[PBEsol] PtZnSr3O6 in R-3c, #167, Cd_{Zn} defect, 1 in every 4 substituted: energy of substitution = 0.58 eV
[PBEsol] CoV3Ta2 in R-3m, #166, Nb_{V} defect, 1 in every 12 substituted: energy of substitution = 0.69 eV